Computed values

S-substituted polar orthorhombic Hf0.5Zr0.5O2 (Pca2_1) with S on 1.56% of the anion sites (relaxed lattice parameters and positions (zero stress), one Hf16Zr16O63S SQS, no configurational averaging) was studied in DFT-LDA (remark: not checked against measurements), where its K_VRH equals 226 GPa and its GH equals 111 GPa.
polar orthorhombic (Pca21) Hf0.5Zr0.5O2 with Ba on 6.25% of the cation sites and Nb on 12.5% of the cation sites (stress-free, one quasi-random Hf13Zr13Nb4Ba2O64 cell) was studied in r2SCAN meta-GGA (remark: not checked against measurements), where its K_VRH equals 163 GPa and its GH equals 91 GPa.
Within HSE06 hybrid DFT, polar orthorhombic (Pca21) ZrO2 with Ge on 6.25% of the cation sites and Ti on 6.25% of the cation sites (relaxed lattice parameters and positions (zero stress), one Zr28Ge2Ti2O64 SQS, no configurational averaging) (remark: not checked against measurements; the polar phase is strongly distorted; uncertain, as one strain is very soft) is found to have a K_VRH of 153 GPa and a GH of 62 GPa.
Mg-doped polar orthorhombic Hf0.75Zr0.25O2 (Pca2₁) with Mg on 6.25% of cation sites and charge-compensating vacancies on 3.12% of O sites (relaxed lattice parameters and positions (zero stress), one Hf23Zr7Mg2O62 SQS, no configurational averaging) was studied in r2SCAN meta-GGA (remark: not checked against measurements), where its K_VRH equals 208 GPa and its GH equals 101 GPa.
Within r²SCAN+rVV10, polar orthorhombic (Pca21) ZrO2 with Ba on 3.12% of the cation sites and Mo on 3.12% of the cation sites (relaxed lattice parameters and positions (zero stress), one Zr30BaMoO64 SQS, no configurational averaging) (remark: not checked against measurements; uncertain, as one strain is very soft) is found to have a K_VRH of 177 GPa and a GH of 96 GPa.
Within DFT (PBEsol), S-substituted polar orthorhombic HfO2 (Pca2_1) with S on 6.25% of the anion sites (Hf32O60S4 periodic cell, no epitaxial constraint, relaxed lattice) (remark: not checked against measurements) is found to have a K_VRH of 204 GPa and a GH of 90 GPa.
Within r²SCAN+rVV10, P42/nmc HfO2 containing 3.12 cation% Ca, compensating O vacancies on 1.56% and further uncompensated O vacancies on 1.56% of the O sites (relaxed lattice parameters and positions (zero stress), one Hf31CaO62 SQS, no configurational averaging) (remark: not checked against measurements; the tetragonal cell is distorted, and is tetragonal only on average) is found to have a K_VRH of 209 GPa and a GH of 73 GPa.
potassium-doped HfO2, monoclinic P21/c polymorph, 6.25% cation-site substitution, 4.69% of O sites vacant as compensation (relaxed lattice parameters and positions (zero stress), one Hf30K2O61 SQS, no configurational averaging) was studied in r²SCAN+rVV10 (remark: not checked against measurements), where its K_VRH equals 177 GPa and its GH equals 89 GPa.
Within r²SCAN+rVV10, polar orthorhombic (Pca21) ZrO2 with Y on 6.25% of the cation sites and Mo on 3.12% of the cation sites (relaxed lattice parameters and positions (zero stress), one Zr29Y2MoO64 SQS, no configurational averaging) (remark: not checked against measurements) is found to have a K_VRH of 195 GPa and a GH of 103 GPa.
Within r2SCAN meta-GGA, polar orthorhombic (Pca21) Hf0.75Zr0.25O2 with Y on 12.5% of the cation sites and compensating vacancies on 3.12% of the O sites (stress-free, one quasi-random Hf21Zr7Y4O62 cell) (remark: not checked against measurements) is found to have a K_VRH of 205 GPa and a GH of 92 GPa.